When a freestanding (10-10) thin film (t = 2.99 nm) of Pt2Al3 (space group P-3m1) (25-atomic-layer slab, Al termination on both surfaces, 300 K, current ∥ [1-210], atomic-sphere projection) is calculated with r²SCAN, the layer-resolved ballistic conductance fraction (layer 7 from the top, Al plane) is 0.9 %, the proportion of the total ballistic conductance G_bal on the Al and Pt atoms of plane 8 from the top is 6.2 %, the proportion of the total ballistic conductance G_bal on the Al and Pt atoms of plane 9 from the top is 6.0 %, the layer-resolved ballistic conductance fraction (layer 10 from the top, Al plane) is 0.9 %, the proportion of the total ballistic conductance G_bal on the Al and Pt atoms of plane 11 from the top is 6.2 % and the proportion of the total ballistic conductance G_bal on the Al and Pt atoms of plane 12 from the top is 6.3 %.

When the Al/Ru-terminated RuAl(110) surface covered by a layer of H atoms (10.5 × 10¹⁴ H atoms/cm²) is calculated with r2SCAN+rVV10 on rescaled rev-vdW-DF2 geometries (remark: the same calculation in rev-vdW-DF2 missed its lab check on pure metals; the slab may have a lower magnetic state), the average adsorption energy per H atom with respect to ½ H2(g), negative for exothermic adsorption is -0.77 eV.

We ran r2SCAN+rVV10 on the band of the symmetric Hf-N stretch of NH bonded to two Hf and Mo (mixed with the antisymmetric Hf-O stretch of O bonded to two Hf and Mo; one mode per cell) at the reacting site after the step N-H* + MoO2Cl2 → N-MoO2Cl* + HCl on aminated m-HfO2(001) carrying 3.8 μ2-NH2 and 3.8 μ2-OH per nm² (in-plane cell area of 1.1 nm²) (remark: not checked against measurements; the product may have lower forms; less sure, as it couples to atoms that were held) and found that its infrared intensity per cell for polarization perpendicular to the surface is 1.0 km/mol.

We ran r2SCAN+rVV10 on polar orthorhombic (Pca21) HfO2 with Nd on 6.25% of the cation sites and compensating vacancies on 1.56% of the O sites ((111) film with ε_xx = ε_yy = 0% in the film plane, one Hf30Nd2O63 SQS supercell, all polar units switched together via the tetragonal phase) (remark: the tetragonal structure is distorted; 4f levels left out) and found that its volume per cation at the transition state is 33.78 Å3 and its calculated E_gap (at the transition state) is 4.67 eV.

When the band of the antisymmetric Hf-Cl stretch of Cl bonded to Hf and Ti (one mode per cell) at the reacting site after the step HfCl4 → HfCl3* + Cl* on adsorbate-free TiN(100) (in-plane cell area of 1.2 nm²) is calculated with GGA-PBEsol (remark: not checked against measurements; the product may have lower forms), the infrared intensity per cell for polarization perpendicular to the surface is 0.3 km/mol.

When the elementary step N2O* → N2* + O* on the Rh(111) surface precovered by 2.5 Me-amd nm⁻² (1.57 nm² cell, Me-amd: N,N'-dimethylacetamidinate) is calculated with r2SCAN+rVV10//rev-vdW-DF2 (remark: the same calculation in rev-vdW-DF2 missed its lab check on clean surfaces' barriers; the slab's lower magnetic state isn't used), the activation barrier relative to the adsorbed reactant is 0.03 eV, the reverse barrier referenced to the products adsorbed separately is 2.53 eV and the E_TS − E(gas-phase reactant) is -1.05 eV.

When a Sn-for-Se substitution in Ge4Se3S (space group P-1) (alloy with ordered site occupancy, 2i crystallographic site with 3 adjacent germanium atoms, 2.57 Å away on average) is calculated with HSE (remark: a further charge may be stable), the most positive thermodynamically stable charge state is 4 e.

When the reaction HCl(g) → HCl(surface, split or whole) on rearranged form of hydroxylated tetragonal SrTiO3(001), SrO-ended, with OH that bridge two Sr and lattice OH, after adsorbing 1.7 HCl per nm² (1.21 nm² cell) is calculated with RPA@PBEsol//r2SCAN+rVV10 (remark: not checked against measurements; a rebuilt layer, which a real surface needn't reach), the average reaction energy from zero to this coverage is -1.93 eV.

We ran r2SCAN+rVV10 on an unsupported w-AlN(10-10) film (P6_3mc, 6 cation layers) (p(3×2), clean surfaces, 1 Y on Al sites per 92 Å², dopants in the central layers) (remark: not checked against measurements) and found that its solution energy (taking up rock-salt YN and giving off wurtzite AlN) is 2.171 eV per Y and its magnitude of the doping-induced change in the vacuum-level step is 0.08 eV.

We ran RPBE//rev-vdW-DF2 on the reaction Co(tmeda)Cl2(g) + 3 AlH(CH3)2(g) → CoAl(s) + 2 AlH(CH3)Cl(g) + 4 C2H4(g) + 2 HCN(g) + 11/2 H2(g) (tmeda: tetramethylethylenediamine) (remark: this method missed its lab check, putting depositions too far uphill) and found that its reaction energy (electronic) is 2.90 eV, its Gibbs reaction energy at 200 °C, all gases at 1 bar each is -4.42 eV, its Gibbs reaction energy at 300 °C, all gases at 1 bar each is -5.67 eV and its Gibbs reaction energy at 400 °C, all gases at 1 bar each is -6.92 eV.

We ran PBEsol ΔSCF on HSE06 geometries on a Si atom (bonded to 1 N at 1.63 Å, 1 H at 1.83 Å and 2 Si at 2.41 to 2.48 Å; bonded to the added H; 0.6 Å into the Si from the interface) at interstitial H (charge +1; 2.2 Å into the Si from the interface) in a stack of Si3N4 on Si(001) (remark: atoms' shifts narrowly missed their lab check; one small model of the interface; the frozen core made Si's shifts 12% too large in test molecules) and found that its ΔE_B(Si 2p) referenced to the mean E_B inside the Si without the defect is 1.16 eV, its initial-state part of ΔE_B(Si 2p) w.r.t. the mean E_B of interior sites in the Si with the defect absent is 0.88 eV and its final-state shift ΔE_FS(Si 2p) from the mean line inside defect-free Si is 0.28 eV.

We ran r²SCAN on InGaZnO4 (space group R3m) doped with 1.4×10²¹ cm⁻³ Sr on 11.1% of the Zn sites (Ga/Zn layer-ordered crystal, periodic neutral dopants, pristine r2SCAN cell, no SOC) (remark: not checked against measurements) and found that its free carriers per dopant in the host bands is 0.00.

We ran r²SCAN on a normal Hf–O bond near the HfSiO4/Si interface on the (001) face (1.4 Å into the amorphous HfSiO4 from interface 1, the upper (001) face of Si against HfSiO4, total charge 0, reaction: Hf-O + H2 → Hf-H + H-O) (remark: one path at one site in one model; only H's modes are counted; not checked against measurements) and found that its zero-point energy correction to the forward activation energy, with hydrogen is 0.114 eV, its change in forward barrier height due to zero-point energy, deuterated is 0.081 eV, its zero-point shift of the backward barrier, protium is -0.009 eV, its change in reverse barrier height due to zero-point energy, D case is -0.007 eV, its ZPE correction to the reaction energy (H) is 0.123 eV and its ΔZPE of reaction for D is 0.087 eV.

When InGaZnO4:Hf (R3m) at a doping concentration of 4.9×10²⁰ cm⁻³ (4% of In replaced) (Ga and Zn each in their own layers, supercell of neutral dopants, lattice constants from undoped r2SCAN, 3m dopant site, SOC not included) is calculated with TASK on r2SCAN geometries (remark: not checked against measurements; another form is close in energy, and other methods may prefer it), the Fermi level position above the CBM is 0.706 eV.

We ran r²SCAN on substitutional F at the O site in a-InGaZnO with In:Ga:Zn = 3:2:1 (O site originally coordinated by Ga (1.97 Å) and three In (2.12, 2.19 and 2.22 Å)) (remark: a learned potential made the glass; not checked against measurements; one site in one model) and found that its Fermi level, counted upwards from the conduction band minimum, at which the ion takes two electrons and parts into a neutral O vacancy and a distant ion (charge +1) is 0.93 eV.

When a N interstitial defect in α-Al2O3 (net spin moment: 1 μB for charge 0, 0 μB for charge -1, metastable defect configuration for charge -1) is calculated with HISS + one-dimensional multiphonon theory with HSE06 coupling (remark: from an extrapolated curve; other routes probably dominate; such values missed their lab check badly, and real capture can be far faster), the hole-capture cross section of the -1 charge state at 300 K, direct multiphonon process is 4.2e-23 cm².

We ran r²SCAN on an H atom (of a hydroxyl; nearest O at 0.970 and 1.90 Å; its O has Ga at 1.92 Å (which has 5 O), Ga at 2.17 Å (5 O)) at interstitial H (charge -1; as a hydroxyl; nearest metals Ga at 2.3 Å, Ga at 2.3 Å, Zn at 3.0 Å, Ga at 3.0 Å and Ga at 3.1 Å) in amorphous Ga-Zn oxide (Ga:Zn = 5:1) (remark: such values missed their lab check, which had only other elements; a learned potential made the glass; the structure isn't a minimum in HSE06; metals trap two of the electrons) and found that its ²H quadrupolar coupling constant (C_Q) is 0.276 MHz and its η (EFG) is 0.10.

When an In dangling bond (backed by two P and one O) with added F near the interface of HfO2 on In-terminated InP(001) (1.0 Å into the InP from interface 2, the lower cation-terminated (001) face of InP against HfO2) is calculated with TASK (remark: one site in one model; a lower structure may be missing; the passivant doesn't stay bonded at the defect; the defect moves or rebonds away from this site; its depth differs with its charge; the same calculation in HSE06 missed its lab check), the E(+2/0) − E_V, with E_V of InP is 0.50 eV.

We ran HSE on an O vacancy near the interface of SiO2 on Si0.75Ge0.25(001) strained to Si (2.0 Å into the amorphous SiO2 from interface 1, total charge 0, reaction: Si-Si + HCl → Si-Cl + H-Si) (remark: one path at one site in one model; may include a change elsewhere in the stack; not checked against measurements) and found that its forward activation energy is 1.06 eV, its back-reaction barrier, E_b,rev is 2.42 eV and its total-energy change from initial to final state is -1.36 eV.

When a surface Ru atom (bonded to H and 9 Ru; level with the adsorbate-free surface's top heavy atom; one of 3 alike) beside intact adsorbed Hf(OtBu)4 on clean Ru(0001) surface (areal coverage of 0.63 per square nanometer) is calculated with r2SCAN+rVV10, the d_Ru-H is 2.06 Å, the lower end of the Ru–Ru bond-length range is 2.56 Å and the d_max(Ru–Ru) is 2.75 Å.

When the entrance-channel complex of gas-phase protonolysis, AlH(CH3)2 + HN(CH3)2 → AlH(N(CH3)2)(CH3) + CH4 (S = 0) is calculated with ωB97M-V//ωB97X-D3(BJ) (remark: not checked against measurements), the enthalpy at 298 K with respect to the infinitely separated reactants is -121.7 kJ/mol.

We ran r²SCAN on the recoil ejection of SiF from the surface of F-terminated Si(100)-(2×1) (one F per dimer atom) (θ = 50° from the outward normal, φ random over open azimuths, SiF kicked as a whole, 3 Si-Si surface bonds, Si 1.51 Å beneath the highest atom, 1.18 nm² cell, T = 0 K) (remark: Bader's method divides the host's own bonds unreliably) and found that its Bader partial charge on the recoil silicon atom before it is kicked is 0.82 e and its average QTAIM charge of the Si atoms directly bonded to it before the impulse is 0.26 e.

We ran HISS on B on Be's site in wurtzite BeO (space group P63mc) (net spin 0 μB at charge -3 and 1 μB at charge -4, in a metastable form at charge -3) (remark: the same atoms are lower as another defect; an unsure charge correction) and found that its mass-weighted structural difference ΔQ = (Σ m_i ΔR_i²)^½ between charge states -3 and -4 is 2.10 amu^½ Å and its largest atom displacement on changing charge state, -3/-4 is 0.52 Å.

When a-In2O3:O_i (site mean, E_F set to the CBM, μ = ½E(O2)) is calculated with r²SCAN (remark: a learned potential made the glass; not checked against measurements, and a related check on crystals missed), the E^f (q = -2) is -0.34 eV.